RhTe8 (R-3) was studied in r2SCAN+rVV10, where its occupied Rh d-state mismatch relative to copper equals 0.20 eV.